formula, space group, case, functional, remark, result
orthorhombic FeSi2, "Cmce, No. 64", "Si-site Cd (Cd_Si) (site 2 of 2), with 6.25% cadmium", TASK, -, total spin magnetic moment of the cell 1.953 μ_B; maximum spin magnetic moment on a single atom 1.699 μ_B
monoclinic CaCoF5, "C2/c, No. 15", "neutral F-site vacancy (V_F) (site 3 of 3), 28-atom host supercell", DFT-r2SCAN, not the ground state, total spin magnetic moment of the cell 15 μ_B; maximum spin magnetic moment on a single atom 3.141 μ_B
hexagonal Mo3VTe8, "P-6m2, No. 187", "neutral Te-site vacancy (v_Te) (site 3 of 4), 36-atom host supercell", SOGGA, "doubtful: the moment doesn't fit the electron count, so bands are partly filled on this k-mesh", total spin magnetic moment of the cell 4.628 μ_B; maximum spin magnetic moment on a single atom 0.914 μ_B
rhombohedral Fe3PtNi4, "R-3m, No. 166", "neutral Pt on the Fe site (Pt_Fe), 32-atom host supercell", DFT-PBEsol, doubtful, total spin magnetic moment of the cell 40.66 μ_B